| Formula | Space group | System | Functional | Result | experiment |
|---|---|---|---|---|---|
| yttrium tin antimonide Y₂Sn₃Sb | Amm2, orthorhombic | - | r2SCAN+rVV10 | magnetic moment 0.00 μB per atom | - |
| chromium nitride CrN₂ | P6₃/mmc, hexagonal | - | DD-r2SCANH | computed energy gap 0.85 eV | - |
| manganese iron germanide MnFe₂Ge₃ | Cmmm, orthorhombic | - | r²SCAN | atomic volume 14.7 Å3/atom | - |
| Hf-Au compound HfAu | Pm-3m, cubic | (111) facet | GGA-PBEsol | surface energy σ 1.67 J/m2 | - |
| La-Cu-Al compound LaCuAl₆ | P4/mmm, tetragonal | (113) facet | r²SCAN | workfunction 4.17 eV | - |
| Y4RuIn3 | P4/mmm | - | Meep, on r2SCAN | WGP extinction ratio at 365 nm 27.1 dB; optical transmission through the wire-grid polarizer (WGP) at 365 nm 66 % | - |
| Dy6TlSi2 | P-62m | - | r²SCAN | formation enthalpy -0.53 eV/atom | - |
| magnesium zinc telluride MgZn₂Te₃ | Cc, monoclinic | - | DD-r2SCANH with spin-orbit coupling | computed energy gap 2.73 eV | - |
| Mg-In compound Mg₂In₇ | P-31m, trigonal | (2-1-11) facet | r²SCAN | workfunction 3.78 eV | - |
| MgCdSi₂P₄ | I-4, tetragonal | temperature: 300, mass of: P, mass: 74.9 | Boltzmann equation in r2SCAN, with P's mass set to 74.9 | share of κ_lat due to interband phonon tunnelling at 300 K (r2SCAN, Boltzmann equation, mass substitution on one element) 0.52 %; four-phonon scattering fraction for heat-carrying modes at 300 K from the Boltzmann transport equation with r2SCAN and an altered atomic mass for one element 8.3 %; mean free path Λ50 at which the normalized cumulative κ_lat reaches 0.5 (r²SCAN BTE, one element's mass modified, T = 300 K) 290.9 nm; lattice thermal conductivity along the a axis at 300 K from the Boltzmann transport equation in r2SCAN with the atomic mass of one element changed 13.70 W/mK; phonon thermal conductivity along the b axis at T = 300 K from r²SCAN Boltzmann transport calculations with the mass of one atomic species modified 13.70 W/mK; κph ∥ c (300 K, phonon BTE, DFT-r2SCAN, modified mass for one element) 12.78 W/mK | - |
| Mg3Rh4B2 | P2/m | - | r²SCAN | calculated density 7.19 g cm⁻³; energy relative to the most stable decomposition products 23 meV/atom; cohesive energy per atom 4.93 eV/atom; DOS(EF) 0.30 per eV per atom | - |
| scandium zirconium nitride ScZr₃N₄ | Pm-3m, cubic | - | GGA-PBEsol | formation enthalpy -2.00 eV/atom | - |
| Nb-Rh compound Nb₂Rh₅ | Cmmm, orthorhombic | - | r²SCAN | bulk modulus B0 264 GPa | - |
| o-HfO₂ | Pca2₁, orthorhombic | - | r²SCAN | low-frequency dielectric constant 21.7 | HfO2 (orthorhombic ferroelectric, Pca21): static permittivity = 30 (approximate value, polycrystalline film) |
| ZnSiAsP | Cc | temperature: 300, mass of: P, mass: 74.9 | Boltzmann equation in r2SCAN, with P's mass set to 74.9 | Tr(κph)/3 at T = 300 K from the phonon Boltzmann equation at the r2SCAN level, with one atomic species assigned a different mass 24.12 W/mK; r2SCAN Boltzmann-transport lattice thermal conductivity κl along the best-conducting direction at 300 K after mass substitution on one element 24.70 W/mK; κ_lat along the lowest-conductivity axis (T = 300 K, BTE, r²SCAN, mass of one atomic species changed) 23.63 W/mK; r2SCAN-BTE phonon thermal conductivity anisotropy factor (highest/lowest direction) at 300 K after changing the atomic mass of one element 1.05; direction-averaged κL at 300 K without isotope scattering (r2SCAN phonon BTE, modified atomic mass for one element) 25.08 W/mK; mean phonon Γ/ω at 300 K (r2SCAN BTE, atomic mass of one species altered) 0.46 % | - |
| KNiIO₆ | P312, trigonal | - | r2SCAN+U | a-axis lattice thermal conductivity κ_lat at 300 K (r2SCAN+U, phonon BTE) 12.72 W/mK; b-axis lattice thermal conductivity κl at T = 300 K from Boltzmann transport theory at the r²SCAN+U level 12.72 W/mK; r²SCAN+U Boltzmann transport lattice thermal conductivity κ_lat along [001] at 300 K 1.58 W/mK; phonon thermal conductivity κph in the direction where it is highest, from the Boltzmann equation with r2SCAN+U at 300 K 12.72 W/mK; Λ50 (r2SCAN+U phonon BTE, 300 K) 24.7 nm; average lattice thermal conductivity of the isotopically pure crystal at 300 K (BTE, r2SCAN+U) 9.12 W/mK | - |